Calculated properties

crystal  symmetry  case  functional  remark  WF [eV]  experiment
Fe3Ir8  C2/m  (100) surface, 12.2 Å film  HSE06  doubtful  4.94  -
Ag8Pd(110) slab  No. 139  d_slab = 12.1 Å  HSE06  -  4.15  -
NbCo2B2  Cmc21  (010) surface, 9.5 Å film  PBEsol  -  4.55  -
CuF3  No. 12  two-dimensional crystal, thickness 1 layer  LDA  doubtful  9.13  -
CoFeTa4(100) slab  No. 97  d_slab = 12.1 Å  r2SCAN  -  3.51  -
Bi2NiAu(10-10) slab  No. 164  d_slab = 15.0 Å  r2SCAN+rVV10  -  4.25  -
Sc2N(11-20) slab  No. 186  d_slab = 6.4 Å  r2SCAN+D3(BJ)  -  3.09  -
VCl3  No. 162  two-dimensional crystal, 2-layer  PBEsol  -  5.75  -
Hf4CN3(110) slab  No. 123  d_slab = 4.5 Å  r2SCAN  -  2.93  -
Zr2Hf3C2N3(110) slab  No. 107  d_slab = 6.8 Å  r2SCAN  -  2.58  -
CoIr2Ge4  -  (110)-oriented film, approximately 10 Å thick, indexed in the unit cell of the ordered structure  r2SCAN  -  4.79  -
Ru2BaAs2  -  (101)-oriented film, approximately 8 Å thick, indexed in the unit cell of the ordered structure  r2SCAN  -  4.18  -
Sb4Se3Te3  -  Pb substituting for Sb (site 2 of 4) in a sheet, 1 in 8  r2SCAN  doubtful  5.44  -
Zr3O  -  (10-10)-oriented film, ca. 8 Å thick  LDA  -  2.79  -
Ba2IrAuGe  P4/nmm  (110) surface, 8.7 Å film  HSE06  -  2.56  -
MoPd2  R-3m  (0001) surface, 20.2 Å film  MS-B86bl  -  4.01  -
Pt2HfSi2(100) slab  No. 139  d_slab = 7.9 Å  PBEsol  -  4.81  -
1T-NbTe2  No. 164  two-dimensional crystal, thickness 1 layer  MVS  -  4.88  -
Ag2AsS3(010) slab  No. 44  d_slab = 17.1 Å  r2SCAN  -  5.64  -
Nb2Ru  -  (001) film, about 10 Å thick, with Ta for the outermost Nb  HISS  -  4.37  -
Pd5Rh(010) slab  No. 65  d_slab = 17.4 Å  r2SCAN  -  4.99  -
Nb2Zr2CN3(11-20) slab  No. 160  d_slab = 4.8 Å  r2SCAN+D3(BJ)-ATM  -  3.32  -
BiYLa(001) slab  No. 139  d_slab = 8.9 Å  vdW-DF-cx  -  2.38  -
Mg4Ca3(0001) slab  No. 176  d_slab = 10.9 Å  LDA  -  2.50  -
InCuAg3(100) slab  No. 62  d_slab = 13.9 Å  LDA  -  4.64  -
GaPd2Ba(10-10) slab  No. 194  d_slab = 7.6 Å  LDA  -  2.94  -
TaNb2Mn3  P4/mmm  (110) surface, 6.4 Å film  r2SCAN  -  4.50  -
HgGeSe(100) slab  No. 11  d_slab = 11.8 Å  HISS+SOC  -  4.13  -
PdAgZn2  Fm-3m  (110) surface, 10.8 Å film  r2SCAN+D3(BJ)  -  4.60  -
Ru6Mo  -  (001)-oriented film, roughly 12 Å in thickness, corresponding to a {210} face of the cubic parent  HSE06  -  4.21  -
CuAg4La5(110) slab  No. 123  d_slab = 7.8 Å  PBEsol  -  3.00  -
Pd2Si(311) slab  No. 225  d_slab = 11.9 Å  PBEsol  -  4.63  Pd2Si (P-62m): work function = 5.1 eV